Calculated properties

Task: estimate the DFT (r2SCAN) result for O8 Rb1 Rh1 Se2 [R-3].
Answer: average Bader volume of Rb 27.5 Å3, average Bader volume of Rh 11.6 Å3, average Bader volume of Se 8.5 Å3 and average Bader volume of O 15.2 Å3

Task: estimate the r²SCAN+U shifted to the HSE06 gap result for Mo1 O4 Zr1 [I41/amd].
Answer: RI at 589 nm (polarization ⊥ c) 2.52 and c-axis refractive index at 589 nm 2.53

Task: estimate the DFT (r2SCAN) result for Ni12 Sc2 Si7 [P-3].
Answer: average interband contribution to Im(ε) in the 800–2500 nm range 45

Task: estimate the DFT (r2SCAN) result for Mn4CuZnN2 [Amm2].
Answer: NN Mn–N separation 1.97 Å, NN Mn–Cu separation 2.63 Å and NN Mn–Zn separation 2.70 Å

Q: What does DFT (r2SCAN) give for Y2O2(CO3) [Cmcm]?
A: The energy spacing of the two uppermost valence bands is 0.12 eV.

Q: What does DFT (r2SCAN) give for As1 Ba1 O5 Sc1 [C2/c]?
A: The c-axis hole effective mass is 0.49 mₑ.

Q: What does DFT (r2SCAN) give for O6 Pd1 Sr2 Y1 [Fm-3m]?
A: The Sr 4d projected DOS at the Fermi level (states/eV per Sr atom) is 0.068, the Y 4d projected DOS at the Fermi level (states/eV per Y atom) is 0.019, the Pd 4d projected DOS at the Fermi level (states/eV per Pd atom) is 1.11 and the O 2p projected DOS at the Fermi level (states/eV per O atom) is 0.51.

Task: estimate the DFT (r2SCAN) result for B3 S10 Tl3 [P-1].
Answer: bandgap pressure coefficient αP 3.0 meV/GPa, computed slope of Eg versus the natural logarithm of volume -0.06 eV, computed hydrostatic deformation potential of the lowest direct gap (dE/d ln V) 0.26 eV and K 19.1 GPa

Task: estimate the r²SCAN+rVV10 result for C7H8O2S [P-1].
Answer: B/G ratio 1.83, compressional wave velocity 3.94 km s⁻¹, transverse elastic wave velocity vt 2.21 km s⁻¹, Debye sound velocity vD 2.46 km s⁻¹, Debye characteristic temperature 348 K and minimum lattice thermal conductivity 1.0 W/(m K)

Q: What does r²SCAN+U give for Cr2 Fe3 O24 P6 Ti1 [P1]?
A: The shear modulus of elasticity is 46.9 GPa, the elastic modulus is 126 GPa, the Poisson's ratio is 0.35, the density is 3.42 g cm⁻³, the K is 137 GPa and the Ranganathan–Ostoja-Starzewski anisotropy index is 1.0.

Task: estimate the DFT (r2SCAN) result for HoCo2Ge2 [I4/mmm].
Answer: bulk modulus 127 GPa

Q: What does r²SCAN+U give for BaLaNiO4 [I4mm]?
A: The bulk modulus is 133 GPa.